Calculated properties

| compound | system | method | remark | QTAIM charge of the attacked La center [e] | Bader charge q(O) of the leaving atom [e] | Bader charge of the molecule-derived O [e] | transferred-H Bader charge [e] |
|---|---|---|---|---|---|---|---|
| La2O3 glass | reaction La-O + H2O → La-OH + H-O of one molecule with one La-O bond, at one 2.34 Å bond picked as typical, with the attacked La bonded to 7 O, and the leaving O to 4 La at angles of 96°, 102° and 102° to the bond, with the molecule beside it, before it reacts | r2SCAN+rVV10 | a learned potential made the glass; other bonds change too | 2.09 | -1.37 | -1.34 | 0.62 |